Compound  Case  Theory  Remark  Activation energy offset from molybdenum self-diffusion by vacancy hopping (migration energy difference minus vacancy binding energy) [eV]
Ir-for-Mo substitution in amorphous MoN  mean value over the sites sampled  RPBE on r2SCAN geometries  not checked against measurements; a learned potential made the glass; some hops end in hardly any well; only 2 sites gave a value; sites were chosen for an easy hop of the host's atom  -0.66